Calculated properties

Compound; Space group; Method; Formation energy [eV per atom]
CaF₈Li₂Pa; I4̄; r2SCAN+rVV10; -3.88